| Crystal | Symmetry | System | Theory | Isotropic ¹⁴N hyperfine coupling a [MHz] | Axial ¹⁴N hyperfine coupling b (A∥ = a + 2b) [MHz] | Quadrupole coupling eQVzz/h of ¹⁴N [MHz] | Field-gradient asymmetry η | Net spin on the atom (in its Voronoi cell) [electrons] | Net s spin on the atom (in its PAW sphere) [electrons] |
|---|---|---|---|---|---|---|---|---|---|
| beta-Si3N4 | P63/m | C on N's site next to Ge on Si's site, charge 0, spin 1/2, on the N site with 3 Si at a mean 1.73 Å, about Cs symmetry, nucleus: N with 3 Si at 1.74 to 1.75 Å, 2.84 Å from the atom with the most spin, mean of 2 alike | HSE | 7.53 | 3.52 | -1.94 | 0.01 | 0.063 | 0.003 |